r2SCAN gives an O vacancy in amorphous In-Ga-Zn oxide (In:Ga:Zn = 5:1:3) (168-atom sample no. 2) (remark: a learned potential made the glass; not checked against measurements; corrected for the glass's own relaxation) a long-range migration barrier from the deepest site (charge +2) of 1.18 eV. r2SCAN on r2SCAN+rVV10 geometries gives an F atom (bonded to 2 Al of the surface; one of 2 alike) of reacted NF3 (split into N (on Al and Ni) and 3 × F (on Al)) on bare NiAl(110) (coverage 1.08 per nm²) (remark: other products may be lower) a Bader charge of F (ground state) of -0.93 e, a Bader charge of F (with the core hole, counting its charge) of -0.15 e and an adsorbate's gain of Bader electrons with the core hole (which overstates the charge transfer) of 0.28. r2SCAN predicts that an O atom (bonded to 2 Ga and 1 Zn; 3.29 Å from the defect) at interstitial H (charge -1; as H on metal; nearest metals Zn at 1.7 Å, Zn at 1.7 Å, Zn at 2.6 Å, Ga at 2.6 Å and Zn at 3.4 Å) in amorphous GaZnO_x (Ga/Zn = 1/2) (remark: not checked against measurements; a learned potential made the glass; usually not the lowest form at this charge; without the cell's charged background, about 0.2 eV higher per unit of positive charge; with the core hole its sign may differ) has an initial-state O 1s binding-energy shift (relative to its element's mean in the defect-free film) of -0.23 eV and an initial-state O 1s binding-energy shift (relative to the same atom without the defect) of -0.01 eV. B2GP-PLYP-D3(BJ)//ωB97X-D3(BJ) gives the gas-phase dissociative electron attachment e⁻ + BCl2(NEt2) → BCl2⁻ + NEt2 (remark: not checked against measurements) a thermochemical threshold energy at 0 K of 4.12 eV. PBEsol + Boltzmann transport with a constant mean free path predicts that ZrAu₄ (#62) (r2SCAN structure, axes b < a < c) (remark: the same calculation in r2SCAN missed its lab check) has an ordinary weak-field Hall coefficient at 295 K (negative if electron-like) (field along a) of -3.48 ×10⁻¹⁰ m³/C, an ordinary weak-field Hall coefficient at 295 K (negative if electron-like) (field along b) of -1.15 ×10⁻¹⁰ m³/C, an ordinary weak-field Hall coefficient at 295 K (negative if electron-like) (field along c) of -1.23 ×10⁻¹⁰ m³/C and an ordinary weak-field Hall coefficient at 295 K (negative if electron-like) (averaged over directions) of -1.96 ×10⁻¹⁰ m³/C. LAK on r2SCAN geometries gives an O atom (bonded to 1 In, 1 Ga and 1 Zn; 3.89 Å from the defect) at interstitial H (charge +1; as a hydroxyl; nearest metals Zn at 2.5 Å, In at 2.6 Å, Ga at 2.6 Å, In at 2.7 Å and In at 3.0 Å) in amorphous 4:1:1 indium-gallium-zinc oxide (remark: such values missed their lab check; a learned potential made the glass) a quadrupole coupling C_Q of ¹⁷O of 5.31 MHz. r2SCAN+rVV10 gives the reaction Ru(EtCp)(dmpd) → C14H19Ru* + H* (by C-H scission; Ru(EtCp)(dmpd) = (2,4-dimethylpentadienyl)(ethylcyclopentadienyl)ruthenium) on Cu₂O(100) with a bridging OH density of 5.6 nm⁻², as a model of the native oxide on Cu (1.43 nm² cell) (remark: this method missed its lab check on barriers; crowded by its periodic images) an activation barrier (from the adsorbed state) of 1.58 eV. r2SCAN with HSE06 band edges predicts that interstitial Mg in YAl3N4 (Cm) (an ordered alloy, in the growth that favours it most, with chemical potentials relative to the elements of 0 eV for Mg) (remark: a lower state may be missing; not checked against measurements) has a formation energy with Fermi level at valence band top (charge +2) of -3.36 eV, a formation energy with Fermi level at valence band top (charge 0) of 2.87 eV and a formation energy with Fermi level in mid gap of 0.35 eV. r2SCAN+rVV10 gives BF3 adsorbed on bare TiN(111), ending in Ti (coverage 1.08 per nm², intact) (remark: the slab's magnetism is unchecked; the slab's magnetism is probably much exaggerated) a deformation energy of the surface of 0.05 eV, a deformation energy of the adsorbate of 1.94 eV, an interaction energy of the deformed adsorbate and surface of -3.80 eV, a nonlocal dispersion term of the adsorption energy of -0.24 eV, a zero-point energy change on adsorption of -0.01 eV and a highest harmonic wavenumber of the adsorbate of 989 cm-1. r2SCAN ΔSCF on r2SCAN+rVV10 geometries gives a surface Ir atom (bonded to 9 Ir, and to O of the adsorbate; 1.2 Å below the adsorbate-free surface's top heavy atom) beside intact adsorbed AlMe2(OiPr) on Ir(111), with a quarter layer of O in fcc hollows (2×2) (coverage 0.98 per nm²) (remark: its lab check passed, but had no case like this; at best metastable, as a reacted form is lower) a core-level Ir 4f7/2 binding energy (from the Fermi level, calibrated to one measured line) of 60.54 eV, a core-level Ir 4f7/2 binding-energy shift (relative to the substrate's own line) of -0.27 eV, an initial-state part of the Ir 4f7/2 shift (relative to the substrate's own line) of -0.31 eV and a final-state (screening) part of the Ir 4f7/2 shift (relative to the substrate's own line) of 0.04 eV. r2SCAN ΔSCF predicts that an O atom (neighbours In at 2.07 Å (which has 5 O), Zn at 2.08 Å (4 O), In at 2.17 Å (5 O); 2.79 Å from the defect) at an O vacancy holding one H (charge +1; as H on metal; the missing O was bonded to 3 In and 1 Ga; nearest metals Ga at 1.9 Å, In at 2.2 Å, In at 2.4 Å, In at 2.5 Å and Ga at 3.4 Å) in amorphous 2:1:2 indium-gallium-zinc oxide (remark: not checked against measurements; a learned potential made the glass; without the cell's charged background, about 0.2 eV higher per unit of positive charge) has a core-level O 1s binding-energy shift (relative to its element's mean in the defect-free film) of -0.48 eV. LAK on r2SCAN geometries predicts that an O atom (bonded to 1 Ga and 3 Zn; 2.94 Å from the defect) at an O vacancy holding two H (charge +2; as one H on metal and a hydroxyl; the missing O was bonded to 2 Ga and 1 Zn; nearest metals Ga at 1.8 Å, Zn at 1.9 Å, Ga at 2.0 Å, Ga at 3.2 Å and Ga at 3.4 Å) in amorphous 1:1:4 indium-gallium-zinc oxide (remark: such values missed their lab check; a learned potential made the glass) has a quadrupole coupling C_Q of ¹⁷O of -2.97 MHz. scalar-relativistic r2SCAN gives a free pair of neutral sodium and magnesium atoms (lowest electronic state found, positive if the Mg end is positive) a dipole moment (1.4 Å apart) of -2.36 D, a dipole moment (1.5 Å apart) of -2.47 D, a dipole moment (1.6 Å apart) of -2.58 D, a dipole moment (1.8 Å apart) of -0.32 D, a dipole moment (2 Å apart) of -0.61 D and a dipole moment (2.2 Å apart) of -0.92 D. a collision-limit estimate on CCSD(T)//PBE0-D3(BJ) predicts that the gas-phase reaction SiCl2(py) → SiCl2 + pyridine (py: pyridine) (remark: not checked against measurements) has a log10 of an upper bound on the high-pressure rate constant in s⁻¹ (200 °C) of 7.5, a log10 of an upper bound on the high-pressure rate constant in s⁻¹ (300 °C) of 9.4 and a log10 of an upper bound on the high-pressure rate constant in s⁻¹ (400 °C) of 10.7. r2SCAN predicts that an O atom (bonded to 1 In, 1 Ga and 2 Zn; 3.76 Å from the defect) at interstitial H (charge +1; as a hydroxyl; nearest metals Ga at 2.5 Å, Ga at 2.6 Å, Zn at 2.6 Å, In at 2.7 Å and Ga at 2.9 Å) in amorphous InGaZnO4 of low density (5.24 g/cm³) (remark: such values missed their lab check; a learned potential made the glass) has a quadrupole coupling C_Q of ¹⁷O of 1.99 MHz and a field-gradient asymmetry η of 0.57. ωB97M(2)//PBE0-D3(BJ) predicts that the gas-phase reaction CH3C(NH)NH2 → CH2C(NH)NH2 + H (remark: not checked against measurements) has a reaction enthalpy at 298 K of 403.4 kJ/mol.